Compound, Space group, Case, Theory, Remark, Result
tetragonal PdNiPt8, "P4/m, No. 83", biaxially strained by +0.8% in the (001) plane, HSE06, -, average DOS within approximately ±0.2 eV of the Fermi level 0.500 states/eV per atom; DOS spin polarization near EF -38.49 %; maximum local spin moment 1.490 μ_B
tetragonal GaPd2Si, "P4/mmm, No. 123", -, WC, -, average DOS within approximately ±0.2 eV of the Fermi level 0.314 states/eV per atom; average band velocity magnitude at EF 8.061 10⁵ m/s
rhombohedral Sn2Cd3Se4Te, "R3m, No. 160", lattice parameters set to Pb3Sn2Se4Te values, PBEsol, doubtful, average DOS within approximately ±0.2 eV of the Fermi level 0.133 states/eV per atom
tetragonal SrGe3Si, "I4mm, No. 107", -, LAK, -, average DOS within approximately ±0.2 eV of the Fermi level 0.372 states/eV per atom
rhombohedral NbYP2, "R-3m, No. 166", -, r2SCAN+SOC, -, average DOS within approximately ±0.2 eV of the Fermi level 0.365 states/eV per atom; average band velocity magnitude at EF 4.590 10⁵ m/s
cubic CdO, "Fm-3m, No. 225", biaxially strained by -2.25% in the (110) plane, PBEsol, -, average DOS within approximately ±0.2 eV of the Fermi level 0.175 states/eV per atom; average band velocity magnitude at EF 2.323 10⁵ m/s; E(ε) − E(0) 8.330 meV per atom; mean in-plane normal stress in the tension-positive convention -4.631 GPa
tetragonal Cr2LuSi2, "I4/mmm, No. 139", -, PBEsol, -, average DOS within approximately ±0.2 eV of the Fermi level 0.443 states/eV per atom; maximum local spin moment 1.608 μ_B
trigonal BaSi2, P-3m1, -, WC, -, average DOS within approximately ±0.2 eV of the Fermi level 0.330 states/eV per atom; average band velocity magnitude at EF 5.668 10⁵ m/s